Simulation summary

When the SnScSr(100) surface (space group P4/nmm, #129) (film thickness 9.5 Å) is calculated with WC, the DOS near EF (about ±0.2 eV) is 1.379 states/eV per atom.
When lanthanum on the titanium site in C15 Co₂Ti (space group Fd3̄m, #227) (1 of 8 replaced) is calculated with PET-OMat-S (machine-learned potential), the energy of substitution is 1.65 eV.
We ran sX-LDA on a (0001)-oriented slab of AcAt₃ (~12 Å thick, outermost At replaced by Br) and found that its electron affinity (EA) is 3.10 eV.
When germanium on the silicon site in GaLiSi₂O₆ clinopyroxene (space group C2/c, #15) (1 of 8 replaced) is calculated with AM05 (remark: doubtful: it includes the strain energy of another functional's geometry), the energy of substitution is 3.92 eV.
When the VCa₃N₃(001) surface (space group Cmcm, #63) (film thickness 7.5 Å) is calculated with r2SCAN+D3(BJ), the surface energy σ is 1.19 J m⁻².
When the neutral aluminum vacancy (next to 10 Al and 1 Ni) in Al₁₂NiRu (space group Amm2, #38) (pure-element reservoirs, 42-atom supercell) is calculated with PET-OMAD-S (machine-learned potential), the energy of formation is -0.11 eV.
We ran hybrid DFT (HSE06) on Be substituting for Al (next to 5 As and 1 P) in GaAl6P3As4 (space group C2/m) (1 in 18) and found that its DOS near EF (about ±0.4 eV) is 0.309 states/eV per atom.
When tin on the indium site in InAg₅ (space group R3m, #160) (1 of 4 replaced) is calculated with DFT-PBEsol, the energy of substitution is 0.19 eV.
When the Rb₂AsOF₅(100) surface (space group I4mm, #107) (film thickness 5.9 Å) is calculated with hybrid DFT (HSE06), the electron affinity (EA) is 1.70 eV.
When the Ga₂Pd₂ScLa(101̄0) surface (space group P3̄m1, #164) (film thickness 11.5 Å) is calculated with BLYP (remark: doubtful), the DOS near EF (about ±0.2 eV) is 0.865 states/eV per atom.
We ran DFT (r2SCAN) on Cd₇PbS₈ (space group Amm2, #38) and found that its heat of formation is -0.76 eV/atom.
Experiment gives CrCl2I (phase not stated) a formation enthalpy of -100 kcal/mol (298 K). We ran rVV10 on CrCl₂I (space group Cmcm, #63) (remark: not the ground state) and found that its heat of formation is -1.10 eV/atom.
When neutral scandium on the aluminum site (12-fold site) in Al₅FeSc (space group P4/mmm, #123) (28 atoms/cell) is calculated with DFT (r2SCAN), the mean outward relaxation of the nearest neighbours around the defect is 0.053 Å and the maximum host-atom displacement is 0.068 Å.
We ran hybrid DFT (HSE06) on a neutral Se vacancy (site 1 of 4) in CdZnSSe (space group Pm) (32-atom cell) and found that its mean outward relaxation of the nearest neighbours around the defect is -0.232 Å and its maximum host-atom displacement is 0.555 Å.
We ran HSEsol on the AuLaO₃(100) surface (space group P2₁/m, #11) (film thickness 11.4 Å) and found that its electron affinity (EA) is 1.98 eV.
When the (111) surface plane of antifluorite potassium hexabromoiridate(IV) (film thickness 5.9 Å) is calculated with DFT (r2SCAN), the surface energy σ is 0.09 J m⁻².
We ran DFT (r2SCAN) on the neutral niobium vacancy in PtNbGe (space group P6̄m2, #187) (36 atoms/cell) and found that its mean outward relaxation of the nearest neighbours around the defect is -0.013 Å and its maximum host-atom displacement is 0.201 Å.
When a neutral oxygen interstitial in Al₃CoTa₂ (space group P6₃/mmc, #194) (36 atoms/cell) is calculated with DFT (r2SCAN), the maximum host-atom displacement is 0.317 Å.
We ran hybrid DFT (HSE06) on Mg substituting for Ga (site 2 of 7) in Ga7AlN8 (space group P3m1) (3.57% Mg) and found that its calculated max. energy gap near EF is 3.191 eV and its calculated highest occupied to lowest unoccupied eigenvalue gap is 0.000 eV.
We ran MACE-MPA-0 (machine-learned potential) on the Al₂Fe₃(010) surface (space group Fdd2, #43) (film thickness 9.2 Å) and found that its surface energy σ is 1.99 J m⁻².
We ran vdW-DF3-opt1 on neutral zinc on the platinum site in GaZn₂PtSc₄ (space group R3̄m, #166) (32 atoms/cell) and found that its DOS near EF (about ±0.4 eV) is 0.637 states/eV per atom.
We ran hybrid DFT (HSE06) on Pt₂ScY (space group Fm3̄m, #225) and found that its DOS near EF (about ±0.2 eV) is 0.464 states/eV per atom and its mean magnitude of the group velocity on the Fermi surface is 9.104 10⁵ m/s.
We ran r2SCAN+D3(BJ) on an ultrathin sheet of ThNI (thorium nitride iodide) (space group P4/nmm, #129) (2-layer stack) and found that its energy of cleavage is 0.29 J m⁻².
When the (10-10) surface of Sr2LaTe3 (space group P-3m1) (11.9 Å film) is calculated with DFT (r2SCAN), the mean nearest-neighbour distance is 3.211 Å, the slab thickness d between the centres of the outermost atoms is 10.71 Å and the minimum distance between any two atoms is 3.087 Å.
We ran MS0 on an ultrathin sheet of Pt₂VS₄Te₂ (space group C2/m, #12) (1-layer slab) (remark: doubtful: it includes the strain energy of another functional's geometry) and found that its heat of formation is -0.42 eV/atom.
We ran DSH on MgLiCsS₂ (space group I4̄m2, #119) and found that its calculated max. energy gap near EF is 5.484 eV and its calculated highest occupied to lowest unoccupied eigenvalue gap is 5.484 eV.
We ran DFT (r2SCAN) on strontium on the scandium site in ZrCuScSe₄ (space group Imma, #74) (1 of 4 replaced) and found that its calculated highest occupied to lowest unoccupied eigenvalue gap is 0.000 eV.
We ran hybrid DFT (HSE06) on the neutral titanium vacancy (next to 1 C and 5 N) in CrTi₄CN₄ (space group C2/m, #12) (30 atoms/cell) (remark: not the ground state) and found that its spin polarization ratio near the Fermi energy is -18.01 %, its M_tot per cell is 6.247 μ_B and its highest spin magnetic moment among all atomic sites is 2.479 μ_B.
When barium on the lanthanum site (14-fold site) in Pb₃AgLa₅ (space group P6₃/mcm, #193) (1 of 20 replaced) is calculated with DFT-PBEsol, the energy of substitution is 0.35 eV.
We ran DFT (r2SCAN) on the AgAuPd(100) surface (space group C2, #5) (film thickness 4.6 Å) and found that its mean nearest-neighbour distance is 2.783 Å, its slab thickness d between the centres of the outermost atoms is 2.509 Å and its minimum distance between any two atoms is 2.716 Å.
We ran r2SCAN+SOC on the neutral yttrium self-interstitial in Y₂La₉Ca (space group P4/mmm, #123) (pure-element reservoirs, 24-atom supercell) (remark: doubtful: it includes the strain energy of another functional's geometry) and found that its energy of formation is 1.01 eV.
When Mg₂GePbP₄ (space group I4̄, #82) is calculated with DFT-PBEsol, the bulk modulus K is 61 GPa.